First-principles data

a free-standing (11-20) film of 5 cation layers cut from wurtzite (P63mc) AlN, bare by r²SCAN+rVV10 (remark: not checked against measurements; the k-mesh can miss a band edge) => VBM depth below the mean vacuum level of the two faces 5.87 eV, average electron affinity (EA) of the top and bottom surfaces 2.62 eV, computed energy gap (counting any surface states) 3.2 eV
the reaction Ru(cymene)(chd)* + O* → Ru(cyclo[C(CH(CH3)2)CHCHC(CH2)CHCH])(chd)* + OH* on Ru(0001), chd: 1,3-cyclohexadiene, cymene: p-cymene by rev-vdW-DF2 (remark: this method missed its lab check) => barrier height from the separately adsorbed reactants 1.37 eV
bare anatase TiO2(101) slab, ordered monolayer of the thiol C2H6S (R-SH → RS* + H*, R = ethyl, H* on a surface anion) by r²SCAN+rVV10 on rev-vdW-DF2 geometries (remark: this kind of calculation missed its lab check; at one density or more, protons moved, so the layer isn't quite the equation's product) => packing density with the lowest energy per molecule among 2.58, 3.45 and 5.17 2.58 molecules/nm²
W [No. 229], unsupported nanowire of diameter 0.76 nm with its axis along [100], made, 9 atoms per period by r2SCAN meta-GGA (remark: not checked against measurements) => excess energy with respect to bulk at 0 K 1.962 eV/atom, excess energy per unit nominal surface area at 0 K 3.74 J/m^2
SiMe3(NEt2) adsorbed on bare Cu(111), coverage 1.14 × 10¹⁴ cm⁻², molecular state by r²SCAN+rVV10 => shortest H(adsorbate)-Cu(surface) bond length 2.02 Å, largest C-H bond length change upon adsorption 0.042 Å, largest Si-N bond length change upon adsorption 0.017 Å, largest C-N bond length change upon adsorption -0.017 Å
reaction Al(iPr-amd)(C2H5)2* → Al(C2H5)2* + iPr-amd* on Al-terminated θ-CuAl2(001), iPr-amd: N,N'-diisopropylacetamidinate by RPBE//rev-vdW-DF2 (remark: the saddle has no imaginary mode on a rigid slab; DFT didn't follow the whole path; the reactant is unbound in this method, so this means little) => forward barrier Ea,fwd, referenced to the adsorbed reactant 0.88 eV
the gas-phase reaction InMe2(NSi2H6) → InMe2 + NSi2H6, NSi2H6: disilylamido by PBE0-D3(BJ) => reactant In-N distance to the leaving group 2.094 Å, sum of Wiberg-Mayer bond orders to the leaving ligand 0.74, compliance-based force constant of the bond that breaks 207 N/m, q_Bader(LG), reactant (LG = leaving group) -0.64 e, non-ZPE-corrected dissociation energy to fragments in their unrelaxed geometries 379 kJ/mol
Sn on In's site beside a vacancy of Se in free-standing monolayer InSe by r²SCAN+rVV10 (remark: a lower bound, as the guest's own compounds aren't counted; not checked against measurements) => neutral defect formation energy under In-rich conditions, with μ_Sn referenced to α-Sn 1.90 eV, neutral defect formation energy under Se-rich conditions, with μ_Sn referenced to α-Sn 1.90 eV
one Cr atom on a free-standing octahedral (1T) ZrS2 monolayer missing one S atom from the upper face and a nearest S atom from the lower face by rev-vdW-DF2 on r²SCAN+rVV10 geometries (remark: the same calculation in r2SCAN+rVV10 missed its lab check; the empty opening is metastable) => −ΔE_ads at the most stable site, relative to the free atom 2.80 eV, transition-state energy relative to the isolated atom, for passage through the sheet -1.75 eV, ΔE at the most stable site, relative to an adatom on the defect-free sheet 0.21 eV, energy at the through-sheet saddle point with respect to an adatom on the defect-free sheet 1.26 eV
gas-phase dipolar dissociation e⁻ + CoCl2(OH2) → CoCl2⁻ + H2O⁺ + e⁻ by ωB97M-V//ωB97X-D3(BJ) (remark: not checked against measurements) => thermodynamic energy threshold E_thr at 0 K 10.64 eV
shorted BaTiO3-based FeCAP (P4mm phase, (001) orientation) with Au(001) electrodes, 17 cation planes thick, ending in BaO, fcc Au strained to fit the film, abrupt single-domain model by PBEsol on r²SCAN+rVV10 geometries (remark: not checked against measurements) => internal electric field along the film normal (positive along the polarization) -1.3 MV/cm
SiHBr adsorbate on Mo(110) by optB88-vdW//rev-vdW-DF2 (remark: the same calculation in rev-vdW-DF2 missed its lab check; some starts fell apart, so it may be short-lived) => formation energy (gas-phase references: SiH4, HBr, H2) -2.63 eV
gas-phase reaction CF3I → CF3 + I by PBE0-D3(BJ) => bond dissociation enthalpy (BDE) at 298 K 212.8 kJ/mol, ΔS(298 K, 1 bar) for the reaction 138 J/(mol K)
wurtzite GaN with Zn on 16.7% of the cation sites and Ge on 16.7% of the cation sites, stress-free, one quasi-random Ga32Zn8Ge8N48 cell by DFT (PBEsol) (remark: the same calculation in r2SCAN+rVV10 missed its lab check) => basal-plane high-frequency permittivity ε∞,11, 3 ∥ c 6.25, high-frequency relative permittivity ε∞ along c 6.47
elementary step C2H6_ads → 2 CH3_ads at the Si-terminated tetragonal MoSi2(112) surface by RPBE//rev-vdW-DF2 (remark: the reactant is unbound in this method, so this means little) => forward barrier Ea,fwd, referenced to the adsorbed reactant 2.07 eV
alpha-GaN, Sn atom occupying a Ga lattice site complexed with a Ga vacancy defect, charge -1, spin 1/2, about C1 symmetry, nucleus: Ga with 4 N at 1.92 to 1.96 Å, 1.92 Å from the atom with the most spin, the lower in isotropic coupling's size of 2 such by r²SCAN on HSE06 geometries (remark: the isotropic part lacks core polarization; in a test radical the isotropic part was over 25% off the all-electron value) => isotropic hf interaction constant a of ⁶⁹Ga -103 MHz, axial hyperfine coupling constant b of ⁶⁹Ga (with A∥ = a + 2b) 1.20 MHz
In-Ga-Zn oxide (amorphous, 4:2:3 metal atomic ratio), Ga atom (bonded to 4 O; 2.87 Å from the defect) at an O vacancy (charge 0; the missing O was bonded to 1 In and 2 Ga; nearest metals Ga at 1.5 Å, In at 1.7 Å, Ga at 2.9 Å, In at 3.0 Å and Zn at 3.2 Å) by r2SCAN meta-GGA (remark: not checked against measurements; a learned potential made the glass; with the core hole its sign may differ) => initial-state Ga 1s core-level binding energy shift relative to the Ga average in the defect-free film 0.14 eV, initial-state ΔBE(Ga 1s) vs. the same atom without the defect 0.23 eV
gas-phase dissociation ZrF4(OMe2) → ZrF4 + Me2O by PBE0-D3(BJ)//ωB97X-D3(BJ) (remark: not checked against measurements) => BDE(0 K) 0.78 eV
gas-phase dissociation RhCp(PMe3) → RhCp + PMe3 by B2GP-PLYP-D3(BJ)//ωB97X-D3(BJ) (remark: not checked against measurements; a ground state's spin is unsure) => BDE(0 K) 2.14 eV
In2O3 with an amorphous structure, O atom (neighbours In at 2.18 Å (which has 7 O), In at 2.18 Å (6 O), In at 2.26 Å (5 O), In at 2.28 Å (6 O)), defect-free quenched configuration #2, spectral broadening 1 eV, measured ZnO peak used as the energy calibration standard by r²SCAN with a full core hole (remark: not checked against measurements; a learned potential made the glass) => maximum cross-section σ_max of the 1st of 2 O K-edge absorption peaks 1.09 Mb, oxygen K-edge photoabsorption cross section at peak 2 of 2 0.96 Mb
AlCTa2 [No. 194], H at a vacancy trap on the C sublattice, C vacancy creation plus H insertion beside 6 Ta, chemical potentials set by H2 gas and pure carbon by r²SCAN+rVV10 on rescaled r²SCAN geometries (remark: not checked against measurements) => dissolution energy neglecting zero-point vibrations 1.60 eV, energy of dissolution (r2SCAN ZPVE included) 1.60 eV
Cl on O's site in amorphous InGaZnO4 of low density (5.53 g/cm³), at an O site originally bonded to Zn at 2.07 Å, In at 2.09 Å, In at 2.15 Å, Zn at 2.17 Å by HISS (remark: a learned potential made the glass; not checked against measurements; one site in one model) => charge-state transition level (-/+) under the CBM -0.28 eV
a-HfO2 (6.7 OH/nm²), MoOF4 adsorbed, 1.19 nm² supercell by rev-vdW-DF2//r²SCAN+rVV10 (remark: not checked against measurements; includes a rearrangement of the surface; one patch of a glass that a learned potential made; the adsorbed molecule has a nearly broken bond) => non-dissociative adsorption energy (negative if bound) -2.08 eV
reaction Ir(C2H4)2(acac)(g) + 3/2 N2H4(g) → Ir(s) + 2 C2H4(g) + 3 HCN(g) + 2 CO(g) + 5 H2(g), acac: acetylacetonate by RPBE//rev-vdW-DF2 (remark: this method missed its lab check, putting depositions too far uphill) => electronic contribution to the reaction energy 5.20 eV, free energy of reaction, ΔGr, at 200 °C and a partial pressure of 1 bar for each gas -2.84 eV, free energy of reaction, ΔGr, at 300 °C and a partial pressure of 1 bar for each gas -4.20 eV, free energy of reaction, ΔGr, at 400 °C and a partial pressure of 1 bar for each gas -5.56 eV
gas-phase reaction Y(NEtMe)3 → YH(NEtMe)2 + MeN=CHMe by transition-state theory on r²SCAN-D4//PBE0-D3(BJ) (remark: not checked against measurements; the saddle lies below the separated products) => log10 k∞ (s⁻¹) at 200 °C 0.6, log10 k∞ (s⁻¹) at 300 °C 4.1, log10 k∞ (s⁻¹) at 400 °C 6.5
gaseous InMe(OMe)2, name: dimethoxo(methyl)indium by PBE0-D3(BJ)//ωB97X-D3(BJ) (remark: not checked against measurements) => VIE 8.97 eV, adiabatic ionization energy 8.33 eV, adiabatic electron affinity 0.98 eV, vertical detachment energy of the anion 1.86 eV
amorphous oxide of In and Ga in the atomic ratio 1:1, In atom (bonded to 4 O; 3.15 Å from the defect) at interstitial H (charge +1; as a hydroxyl; nearest metals Ga at 2.4 Å, Ga at 2.5 Å, In at 2.5 Å, In at 2.6 Å and Ga at 3.1 Å) by LAK on r²SCAN geometries (remark: such values missed their lab check, which had only other elements; a learned potential made the glass) => C_Q(¹¹⁵In) 245 MHz
w-GaN:Sc with Sc at 33.3% of cation sites, (0001) film under -1% biaxial strain, one quasirandom Ga32Sc16N48 supercell, lowest of the unconstrained polarization-reversal paths found, 48 f.u. reversed by r2SCAN meta-GGA (remark: not checked against measurements) => barrier height for polarization switching 84.9 meV per formula unit
methylated amorphous SiO2 (a model of SiOCH), with 2.8 Si-CH3 and 1.4 OH per nm², trimethylaluminium adsorbed, 1.45 nm² cell by transition-state theory on r²SCAN+rVV10 (remark: not checked against measurements; one patch of a glass that a learned potential made; the slab may have a lower form) => Arrhenius parameter Ea of molecular desorption at 250 °C 0.90 eV, log10 of the pre-exponential for desorption of the adsorbed molecule without reaction, in s⁻¹, at 250 °C 17.9, log10(k_des/s⁻¹) for molecular desorption at 150 °C 7.1, log10(k_des/s⁻¹) for molecular desorption at 250 °C 9.2, log10(k_des/s⁻¹) for molecular desorption at 350 °C 10.6, log10(k_des/s⁻¹) for molecular desorption at 450 °C 11.6
SiH3OH(a) → SiH2OH(a) + H(a) on the Si-terminated (112) face of the tetragonal polymorph of WSi2 by optB88-vdW//rev-vdW-DF2 (remark: not checked against measurements) => reaction energy with each species adsorbed separately -0.95 eV
reaction Co(CO)3(NO)(g) + 4 SiH2I2(g) → CoSi2(s) + 2 SiI4(g) + 3 CO(g) + 4 H2(g) + NO(g) by RPBE//rev-vdW-DF2 (remark: this method missed its lab check, putting depositions too far uphill) => electronic contribution to the reaction energy 2.53 eV, free energy of reaction, ΔGr, at 200 °C and a partial pressure of 1 bar for each gas -0.36 eV, free energy of reaction, ΔGr, at 300 °C and a partial pressure of 1 bar for each gas -0.89 eV, free energy of reaction, ΔGr, at 400 °C and a partial pressure of 1 bar for each gas -1.43 eV
F in place of one Si atom in the top plane of the Si-terminated Mo3Si(110) surface, F relaxes off the site by rev-vdW-DF2 => height of the fluorine atom over the uppermost atoms of the pristine surface 0.92 Å, Δr(F) relative to the lattice site 1.70 Å, distance between F and the closest Mo atom 2.11 Å, QTAIM charge of F -0.70 e, largest shift in a host atom's position 0.20 Å